Computed values

Crystal & Symmetry & Case & Functional & Electron work function [eV] \\
\hline
(001)-oriented HfFeGe surface & P4/nmm, #129 & 18.7 Å thick film & r²SCAN+rVV10 & 3.63 \\
Fe8Ni & I4/mmm & (100) surface, 8.4 Å film & DFT (PBEsol) & 4.07 \\
(11-20)-oriented PtNi$_{3}$Al$_{6}$ surface & P3m1, #156 & 4.1 Å thick film & SG4 & 4.60 \\
LaAu4AgGa2 & R-3m & (11-20) surface, 4.4 Å film & DFT (PBEsol) & 4.17 \\
Au3Ag7 & C2/m & (001) surface, 14.3 Å film & r2SCAN meta-GGA & 4.42 \\
(10-11)-oriented TaNiSi surface & R-3m, #166 & 6.6 Å thick film & DFT (PBEsol) & 4.80 \\
Pt$_{4}$Ni$_{4}$Ga & - & slab cut parallel to the (100) plane, thickness: approx. 8 Å, indexing: ordered cell, substitution: Co for outermost Ni & DFT (PBEsol) & 4.81 \\
RhPt$_{5}$ & - & slab cut parallel to the (100) plane, ~10 Å thick & optB88-vdW & 5.69 \\